Simulation summary

DFT-r2SCAN predicts that SrSbBiO6 [P312] has a formation energy of -1.8 eV per atom.
PBEsol+DMFT predicts that NbPt₂ [Fd3̄m] (constrained to the NbCo₂ lattice) has a largest lasting moment of a d shell in the paramagnet of 0.132 μB, a largest instantaneous moment of a d shell of 1.733 μB and a mass enhancement of the quasiparticles of 1.079.
MACE-MPA-0 (machine-learned potential) gives Mg₂Pb₃S₃Se₂ [R3̄m] (+2% (101̄0) biaxial strain) a volume of 25 Å³ per atom.
optB88-vdW predicts that Zr₆N [P3̄1m] has a volume of 20 Å³ per atom.
DFT-HSE06 predicts that HfNbCSn [P6̄m2] has a formation energy of -0.7 eV per atom.
optB88-vdW gives Nb₃P₂ [P4/mbm] a density of states within about 0.2 eV of the Fermi level of 0.646 states/eV per atom.
rev-vdW-DF2 predicts that In₂Al₅As₆Sb [R3m] (remark: doubtful: it includes the strain energy of another functional's geometry) has a formation energy of -0.3 eV per atom.
PBEsol+U predicts that Na₆S₂Se [I4/mmm] has a lowest optical phonon at the zone centre (negative if imaginary) of 79.93 cm⁻¹, a mean electronic relative permittivity of 3.694, a long-wavelength refractive index (mean over directions) of 1.922 and a birefringence (extraordinary less ordinary index) of 0.000.
DFT-PBEsol predicts that CdCN2 [R-3m] (+0.75% uniaxial strain along [1-100]) has a mean transverse strain of -0.214 %.
DFT-HSE06 gives NbZrCu₂ [P4mm] (remark: without LO-TO splitting) a highest zone-center phonon of 245 cm⁻¹.
TM gives Co₂Si₂Ge [P3̄m1] a density of states within about 0.2 eV of the Fermi level of 0.342 states/eV per atom.
DFT-r2SCAN gives Cd₃Au₃Ag₂ [C2/m] a formation energy of -0.2 eV per atom.